Calculated properties

copper monoiodide (CuI) (No. 216), under uniaxial tension along [111], all other stress components relaxed by r²SCAN -> Young's modulus (at small strain) 59 GPa
iron monoaluminide (FeAl) (No. 221), under uniaxial tension along [100], all other stress components relaxed by r²SCAN (remark: a lower, probably false magnetic state was set aside) -> Young's modulus (at small strain) 201 GPa
VC (Fm-3m), in tension along [100], other stresses relaxed by r²SCAN -> Young's modulus (at small strain) 608 GPa
zirconium(IV) oxide (ZrO$_2$) (No. 29), polar orthorhombic, shortest axis b and longest a, tensile loading along [001] with the other five stress components relaxed by r²SCAN -> Young's modulus (at small strain) 328 GPa
tantalum disilicide (TaSi$_2$) (No. 180), C40, tension ∥ [10-10], all other σ$_{ij}$ = 0 by r²SCAN -> Young's modulus (at small strain) 356 GPa
gallium sesquioxide (Ga$_2$O$_3$) (No. 167), corundum prototype, [10-10] tensile test, uniaxial stress state by r²SCAN -> Young's modulus (at small strain) 300 GPa